Computed values

zinc-blende gallium(III) phosphide, pair made of a gallium-site vacancy and a nitrogen-for-phosphorus substitution, charge -3, atom: N with 3 Ga at 1.91 Å, part of the defect
functional: r2SCAN ΔSCF
remark: such values missed their lab check; one k-point can split like atoms by about 0.3 eV
N 1s XPS chemical shift vs. N on the P site (q = 0): -2.12 eV
initial-state contribution to the N 1s core-level shift relative to substitutional N on the P site in charge state 0: -2.32 eV
final-state screening term in ΔEB(N 1s) relative to N_P(q = 0): 0.20 eV

cyclo[CH(CH₂CH₃)CH₂CH₂CH₂CH₂]* → cyclo[C(CH₂CH₃)CH₂CH₂CH₂CH₂]* + H* on Rh(100)
functional: optB88-vdW//rev-vdW-DF2
remark: the same calculation in rev-vdW-DF2 missed its lab check
barrier height from the adsorbed reactant to the transition state: 0.77 eV
apparent activation barrier, referenced to the gas-phase reactant: -0.24 eV